Computed values

Compound & Case & Method & Remark & Thermochemical threshold energy at 0 K [eV] \\
\hline
the gas-phase dissociative electron attachment e⁻ + Ta(NtBu)F2 → Ta(NtBu)F + F⁻ & - & PBE0-D3(BJ)//ωB97X-D3(BJ) & not checked against measurements & 3.32 \\
dissociative electron ionisation of an isolated NbOBr$_3$ molecule giving neutral NbOBr$_2$, Br⁺ and 2 outgoing electrons & - & PBE0-D3(BJ)//ωB97X-D3(BJ) & not checked against measurements & 15.56 \\
the gas-phase dissociative ionization e⁻ + TaCl5(py) → TaCl5⁺ + pyridine + 2 e⁻ & py: pyridine & r²SCAN-D4//ωB97X-D3(BJ) & not checked against measurements & 11.31 \\
gas-phase dissociative electron attachment e⁻ + SnCl3(OMe) → SnCl2(OMe)⁻ + Cl & - & ωB97M-V//ωB97X-D3(BJ) & not checked against measurements & -0.24 \\
free-electron capture by gas-phase HOCH$_2$CH$_2$OH with loss of neutral CH$_2$OH to form CH$_2$OH⁻ & parent molecule: ethylene glycol & PBE0-D3(BJ)//ωB97X-D3(BJ) & not checked against measurements & 3.84 \\
dipolar dissociation (DD) channel e⁻ + MgClBr → Br⁻ + [MgCl]⁺ + e⁻ (gas phase) & - & CCSD(T)//ωB97X-D3(BJ) & not checked against measurements & 8.55 \\
the gas-phase dissociative electron attachment e⁻ + MgH(vinyl) → MgH + C2H3⁻ & - & B2GP-PLYP-D3(BJ)//ωB97X-D3(BJ) & not checked against measurements & 2.45 \\
the gas-phase dissociative electron attachment e⁻ + MnMe(CO)4 → MnMe(CO)3⁻ + CO & - & B2GP-PLYP-D3(BJ)//ωB97X-D3(BJ) & not checked against measurements; the double hybrid and the other functionals disagree; spin-contaminated & 1.00 \\
gas-phase dissociative electron attachment e⁻ + Ru(PhEt)(cod) → Ru(PhEt)⁻ + cod & PhEt: ethylbenzene, cod: 1,5-cyclooctadiene & B2GP-PLYP-D3(BJ)//ωB97X-D3(BJ) & not checked against measurements & 3.76 \\
gas-phase dissociative electron attachment e⁻ + SeH(OtBu) → Se(OtBu) + H⁻ & - & PBE0-D3(BJ)//ωB97X-D3(BJ) & not checked against measurements & 2.26 \\
reaction MoOCl$_3$(g) + e⁻ → MoCl$_3$⁻(g) + O(g) & - & PBE0-D3(BJ)//ωB97X-D3(BJ) & not checked against measurements & 3.43 \\
gas-phase dissociative electron attachment e⁻ + HMe-amd → CH3NCCH3⁻ + NHMe & parent molecule: N,N'-dimethylacetamidine & CCSD(T)//ωB97X-D3(BJ) & not checked against measurements & 3.24 \\
the gas-phase dissociative ionization e⁻ + SiMeBr → SiBr + CH3⁺ + 2 e⁻ & - & ωB97M-V//ωB97X-D3(BJ) & not checked against measurements & 12.90 \\
gas-phase ion-pair formation e⁻ + HfCp2Cl2 → HfCp2Cl⁺ + Cl⁻ + e⁻ & - & ωB97M-V//ωB97X-D3(BJ) & not checked against measurements & 6.96 \\
gas-phase dissociative ionization e⁻ + InH(NMe2) → InH + NMe2⁺ + 2 e⁻ & - & CCSD(T)//ωB97X-D3(BJ) & not checked against measurements; a ground state's spin is unsure; the ion is taken intact, though it has a lower isomer & 10.04 \\
gas-phase dissociative ionization e⁻ + HfMeCl3 → HfMeCl2⁺ + Cl + 2 e⁻ & - & ωB97M-V//ωB97X-D3(BJ) & not checked against measurements & 12.68 \\
gas-phase ion-pair formation e⁻ + TiCpF3 → TiCpF2⁺ + F⁻ + e⁻ & - & PBE0-D3(BJ)//ωB97X-D3(BJ) & not checked against measurements & 9.68 \\
the gas-phase dissociative ionization e⁻ + WCl2Br2 → WClBr2 + Cl⁺ + 2 e⁻ & - & CCSD(T)//ωB97X-D3(BJ) & not checked against measurements & 16.68 \\
gas-phase dissociative electron attachment e⁻ + Ni(CO)3(PMe3) → Ni(CO)2(PMe3)⁻ + CO & - & PBE0-D3(BJ)//ωB97X-D3(BJ) & not checked against measurements; the double hybrid and the other functionals disagree & 0.84 \\
dipolar dissociation (DD) channel e⁻ + WOBr$_2$ → Br⁻ + [WOBr]⁺ + e⁻ (gas phase) & - & ωB97M-V//ωB97X-D3(BJ) & not checked against measurements; a ground state's spin is unsure & 9.18 \\
reaction IrI(CO)3(g) + e⁻ → IrI(CO)2⁻(g) + CO⁺(g) + e⁻ & - & r²SCAN-D4//ωB97X-D3(BJ) & not checked against measurements & 13.21 \\
gas-phase ion-pair formation e⁻ + SnCl3(NMe2) → SnCl2(NMe2)⁺ + Cl⁻ + e⁻ & - & r²SCAN-D4//ωB97X-D3(BJ) & not checked against measurements & 7.67 \\
gas-phase ion-pair formation e⁻ + [AlMe2Cl]2 → AlMe2Cl⁺ + AlMe2Cl⁻ + e⁻ & - & B2GP-PLYP-D3(BJ)//ωB97X-D3(BJ) & not checked against measurements & 10.50 \\
the gas-phase dissociative electron attachment e⁻ + Pt(OAc) → Pt⁻ + OAc & - & B2GP-PLYP-D3(BJ)//ωB97X-D3(BJ) & not checked against measurements & 0.95 \\